First-principles data

Ni₂AuSn (P4/mmm); DFT (PBE); theoretical band gap 0.00 eV
SrAl₂TiO₆ (R32); r2SCAN meta-GGA; electron effective mass 1.51 electron masses
Zn2SiGeN4 (Pc), +1% biaxial strain in the (001) plane; MACE-MPA-0 (machine-learned potential); energy relative to the unstrained cell 2.411 meV/atom; mean in-plane stress, positive in tension 3.423 GPa
WVSi₂ (Pmm2), +1.2% biaxial strain in the (010) plane; r2SCAN+rVV10; density of states within about 0.2 eV of the Fermi level 0.512 states/eV per atom; mean Fermi velocity 3.986 10⁵ m/s; energy relative to the unstrained cell 1.475 meV/atom; mean in-plane stress, positive in tension 1.338 GPa
AuInCr₄Se₈ (F4̄3m), on the lattice of AuInCr4S8; DFT-LDA; density of states within about 0.4 eV of the Fermi level 0.370 states/eV per atom; spin polarisation near the Fermi level 9.06 %; largest spin moment on one atom 2.691 μB
Zr2SnGeO8 (I-42m); MACE-MPA-0 (machine-learned potential); volume 11.3 Å³ per atom
alpha-Ga₂O₃, -1.2% biaxial strain in the (0001) plane; PET-OMat-S (machine-learned potential); energy relative to the unstrained cell 3.894 meV/atom; mean in-plane stress, positive in tension -5.201 GPa
AuCrO₂ (C2/m); DFT-LDA; elastic Debye temperature 352.4 K